DFT results

| Compound | Symmetry | System | Method | Remark | Result | experimental value |
|---|---|---|---|---|---|---|
| AlAg | Pm, monoclinic | neutral aluminum antisite on the silver site (Al(Ag)) (site 3 of 4), 32-atom host supercell, Ag-rich regime | PET-OMAD-S (machine-learned potential) | - | ΔEf 0.3 eV | - |
| Ge2BiSbTe5 | Cm, monoclinic | (010) slab, 6.1 Å thick film | DFT-PBEsol | - | surface formation energy 0.2 J/m² | - |
| L11 CuPt | R-3m, rhombohedral | (11-20) slab, 8.2 Å thick film | DFT (r2SCAN) | doubtful: it includes the strain energy of another functional's geometry | surface formation energy 2.1 J/m² | - |
| ordered BaSnHf0.5Zr1.5O6 | Cm, monoclinic | - | DFT-PBE | - | formation energy -3.0 eV/atom | - |
| B2 RuTi | - | - | DFT-PBEsol | - | electronic density of states near the Fermi level (within about 0.2 eV) 0.255 states/eV per atom; average vF 7.085 10⁵ m/s | - |
| VMoWS6 | Cm, monoclinic | - | r²SCAN+rVV10 | - | computed E_gap 0.0 eV | - |
| Au3Li | Pm-3m | (111) surface, 11.5 Å film | DFT (LDA) | doubtful: it includes the strain energy of another functional's geometry | surface formation energy 1.2 J/m² | - |
| NbTaO5 | Pmm2, orthorhombic | niobium-site titanium (Ti(Nb)) (site 1 of 2), sublattice concentration 1/4 | DFT-PBEsol | doubtful: it includes the strain energy of another functional's geometry | substitution energy 1.0 eV | - |
| α-SnO | P4/nmm | neutral Sn interstitial, 32-atom cell | r²SCAN+D3(BJ) | - | electronic density of states near the Fermi level (within about 0.4 eV) 0.158 states/eV per atom | - |
| Sn2GeS2Se4 | - | selenium-site arsenic (As(Se)) (site 1 of 4) in a sheet, with 25% arsenic | DFT (r2SCAN) | doubtful | WF 4.8 eV | - |
| ordered Sn0.5Si0.5O2 | Cmmm, orthorhombic | biaxially strained by +0.8% in the (001) plane (tetragonal {001}) | DFT-PBEsol | - | cell parameter a 6.329 angstrom; unit-cell parameter b 6.487 angstrom; lattice parameter c 2.940 angstrom | - |
| InScSi2O7 | C2, monoclinic | neutral oxygen self-interstitial (O(i)), cell size N_atoms = 33 | DFT-PBEsol | - | displacement d_max of the most displaced host atom 0.394 angstrom | - |
| ordered MoS0.75Te1.25 | - | tellurium-site arsenic (As(Te)) (site 2 of 5) in a sheet, with 10% arsenic | DFT (r2SCAN) | doubtful | WF 5.1 eV | - |
| ZnCd2S2Se | Imm2, orthorhombic | (100) slab, 4.1 Å thick film | PBEsol+D3(BJ) | - | computed direct band gap 2.162 eV | - |
| LiF | Fm-3m | (110) surface, 4.3 Å film | DFT-PBEsol | - | computed direct band gap 5.804 eV | bulk LiF (rock-salt, Fm-3m): band gap = 14.0 eV (approximate) |
| Al4MoTi | P2/m, monoclinic | (100) slab, 18.3 Å thick film | PET-OMat-S (machine-learned potential) | - | surface formation energy 1.5 J/m² | - |